Computed values

Crystal  Space group  System  Theory  Result
MgScPd6  P4/mmm  -  HSE06 hybrid DFT  average DOS within approximately ±0.4 eV of the Fermi level 0.586 states/eV per atom
Ir3Pt  P4/mmm  Fe substituting for Pt, 1 in 8  r2SCAN+rVV10  average DOS within approximately ±0.4 eV of the Fermi level 0.955 states/eV per atom; spin polarization around the Fermi energy 0.40 %; total spin magnetic moment of the cell 3.995 Bohr magnetons; largest single-site spin moment (m$_{max}$) 3.394 Bohr magnetons
Ti5In2  C2/m  Tl substituting for In, 1 in 8  r2SCAN+D3(BJ)+SOC  average DOS within approximately ±0.4 eV of the Fermi level 1.028 states/eV per atom
La3Co2Ni4  C2/m  Ba substituting for La (site 2 of 2), 1 in 9  HSE03  average DOS within approximately ±0.4 eV of the Fermi level 0.497 states/eV per atom
Sn$_{2}$GeSi  No. 187  -  WC  average DOS within approximately ±0.4 eV of the Fermi level 0.068 states/eV per atom
intermetallic TaMnRh$_{6}$  No. 123  -  r2SCAN meta-GGA  average DOS within approximately ±0.4 eV of the Fermi level 0.895 states/eV per atom; spin polarization around the Fermi energy 13.92 %; largest single-site spin moment (m$_{max}$) 3.867 Bohr magnetons
Hf$_{3}$Se$_{4}$Te$_{2}$  No. 156  neutral Te vacancy defect ($\mathrm{Vac_{Te}}$) (site 2 of 2), 36 atoms/cell  HSEsol  average DOS within approximately ±0.4 eV of the Fermi level 0.181 states/eV per atom
L12 Ni3Sn  Pm-3m  -  rev-vdW-DF2  average DOS within approximately ±0.4 eV of the Fermi level 0.857 states/eV per atom
iridium palladium germanide (IrPdGe$_{2}$)  No. 31  -  DFT-LDA  average DOS within approximately ±0.4 eV of the Fermi level 0.251 states/eV per atom
intermetallic Sc$_{4}$Pt$_{2}$AgCu  No. 166  neutral Sc-on-Pt antisite defect ($\mathrm{Sc_{Pt}}$), 32 atoms/cell  HSE06 hybrid DFT  average DOS within approximately ±0.4 eV of the Fermi level 0.525 states/eV per atom
intermetallic Ca$_{3}$PtGa$_{3}$Sn$_{2}$  No. 157  -  HSE06 hybrid DFT  average DOS within approximately ±0.4 eV of the Fermi level 0.299 states/eV per atom
AuAg  Imma  -  DFT (PBEsol)  average DOS within approximately ±0.4 eV of the Fermi level 0.270 states/eV per atom
lanthanum silver zinc germanide (La$_{2}$AgZn$_{4}$Ge$_{3}$)  No. 115  neutral Zn vacancy defect ($\mathrm{Vac_{Zn}}$) (site 3 of 3), 30 atoms/cell  vdW-DF2  average DOS within approximately ±0.4 eV of the Fermi level 0.391 states/eV per atom
zirconium iron arsenide (Zr$_{6}$FeAs$_{2}$)  No. 189  Sn-on-As substitution ($\mathrm{Sn_{As}}$), 1 out of 6  HSE06 hybrid DFT  average DOS within approximately ±0.4 eV of the Fermi level 0.691 states/eV per atom
intermetallic IrRh$_{4}$  No. 166  -  HSE06 hybrid DFT  average DOS within approximately ±0.4 eV of the Fermi level 0.872 states/eV per atom
hafnium tungsten iridium oxide (Hf$_{2}$WIrO$_{8}$)  No. 35  neutral W-on-Hf antisite defect ($\mathrm{W_{Hf}}$) (site 1 of 2), 24 atoms/cell  optPBE-vdW  average DOS within approximately ±0.4 eV of the Fermi level 0.372 states/eV per atom